| Formula | Symmetry | System | Method | Remark | Result |
|---|---|---|---|---|---|
| NaCuCdS2 | P3m1 | P = 6 GPa | DFT-LDA | - | calculated bandgap energy 0.3 eV |
| CBrN | I4mm | at 4 GPa | optB88-vdW | - | volume 20 Å3/atom |
| C17H22B10 | P-1 | P = 1 GPa | TASK | doubtful | orientationally averaged effective hole mass (harmonic average) 4.613 m₀ |
| Cu2CdSnSe4 (copper cadmium tin selenide) | Ama2 | - | r²SCAN | - | density of states N(E) averaged over approximately E_F ± 0.4 eV 0.327 states/eV per atom; ΔE relative to the I-4 configuration 67.86 meV per atom |
| Co3Zn2 | P4/mmm | - | r²SCAN | - | volume 12 Å3/atom |
| Sr2LaO3F | P4/nmm | - | GGA-PBEsol | - | effective mass of electrons 0.47 m₀ |
| MnGa2SbO8 | Cmmm | P = 15 GPa | r²SCAN | - | density of states N(E) averaged over approximately E_F ± 0.4 eV 0.210 states/eV per atom; spin polarization near the Fermi level 76.97 %; largest local magnetic moment (spin contribution) 2.276 Bohr magnetons |
| PdAuSn | F-43m | - | HSE | - | density of states N(E) averaged over approximately E_F ± 0.2 eV 0.381 states/eV per atom; mean carrier speed at the Fermi energy 11.58 10⁵ m/s |
| Sn3ZrO | Pm-3m | - | vdW-DF2 | - | volume 24 Å3/atom |
| LaRuRhPt3 | Imma | - | GGA-PBEsol | - | bulk elastic modulus 204 GPa |
| Mn2IrNi3Ga2 | P-4m2 | - | mBEEF | - | density of states N(E) averaged over approximately E_F ± 0.2 eV 0.355 states/eV per atom; spin polarization near the Fermi level -7.18 %; largest local magnetic moment (spin contribution) 3.767 Bohr magnetons |
| LaAlF6 | Fm-3m | -1% uniaxial strain along [110] | rSCAN | - | calculated E_g (direct) 7.345 eV |